First-principles data

| formula | space group | method | volume [Å³ per atom] |
|---|---|---|---|
| C1 Ge2 Pb1 Si2 | P3m1 | rVV10 | 19.6 |
| zirconium diselenide | P42/nmc | LDA | 22.7 |